Simulation summary

HSE06+D3 gives a two-dimensional crystal of rhombohedral CuP2BiSe6 (R-3, rhombohedral) (1L) an average nearest-neighbor distance of 2.278 Å, a thickness between the outermost atoms of 3.580 Å and a cell parameter a of 6.571 Å.

DFT-PBEsol gives a (010)-oriented slab of BaAg (approx. thickness 10 Å, Au instead of the outermost Ag) an average nearest-neighbor distance of 3.054 Å, a thickness between the outermost atoms of 7.424 Å and a nearest-neighbour separation between a substitutional atom and the host film of 2.793 Å.

DFT-PBEsol predicts that the (100) surface of ZrSi2 (Cmcm) (7.3 Å film) has an average nearest-neighbor distance of 2.504 Å, a film thickness measured between the outermost atomic centers of 5.976 Å and a shortest interatomic distance of 2.337 Å.

DFT-r2SCAN gives a (110) slab of tetragonal Sc4AgZn5 (P4/mmm, tetragonal) (t_film = 9.3 Å) an average nearest-neighbor distance of 2.774 Å, a film thickness measured between the outermost atomic centers of 7.246 Å and a shortest interatomic distance of 2.651 Å.